Computed values

| Formula | Symmetry | Theory | L* | CIE 1976 a* coordinate | Colour coordinate b* | Metric chroma C*_ab |
|---|---|---|---|---|---|---|
| Rh5ScZn4 | #123 | r2SCAN | 76 | -1 | 3 | 3 |
| C2SeTeY4 | #187 | r2SCAN | 66 | -6 | 6 | 9 |
| Ca2Ni3SnGe | Pmma | r2SCAN | 79 | -2 | 5 | 5 |
| InNSr2 | #63 | r2SCAN+rVV10 | 68 | 5 | -7 | 8 |
| La3MgS8Y3 | #166 | r2SCAN | 41 | 2 | 11 | 11 |
| InSe2Ti | #166 | r2SCAN | 77 | -4 | 22 | 23 |
| Ag2Mg8Pd | #12 | r2SCAN | 91 | -1 | 1 | 1 |
| La3PdAu3 | Imm2 | r2SCAN | 72 | 6 | 3 | 7 |
| YTa2Ga2 | I4/mmm | r2SCAN | 70 | 3 | -6 | 6 |
| BaCu2Zn | #59 | r2SCAN | 84 | -3 | 8 | 9 |
| LuCr2Si2 | I4/mmm | r2SCAN | 76 | 2 | 9 | 9 |
| TiV5W4 | #123 | r2SCAN | 79 | 0.00 | 1 | 1 |
| GaIn5Y2 | #55 | r2SCAN | 88 | -1 | 2 | 3 |
| LaPt2Zn4 | #136 | r2SCAN | 79 | 4 | 5 | 7 |
| AlRu4Zr3 | #47 | r2SCAN | 75 | 1 | -1 | 2 |
| AlBaO8V2 | #164 | r2SCAN | 37 | -2 | -4 | 5 |
| CoPtTe4 | P2/m | r2SCAN+rVV10 | 80 | -2 | 2 | 3 |
| Cu4Hf3Si2 | #189 | r2SCAN | 77 | 0.00 | -1 | 1 |
| Ga2PdPt2 | #12 | r2SCAN | 80 | 2 | 5 | 5 |
| GaPd3Sn4Sr2 | #115 | r2SCAN | 81 | -1 | 13 | 13 |
| Ag2Al4Sc3 | #12 | r2SCAN | 75 | 0.00 | 10 | 10 |
| InMg3Se4 | #215 | r2SCAN+rVV10 | 44 | 1 | 0.00 | 1 |
| Ba3Pd2Ga3 | Cmcm | r2SCAN | 76 | 3 | 3 | 4 |
| CuPdTaTi | #99 | r2SCAN | 80 | -1 | 3 | 4 |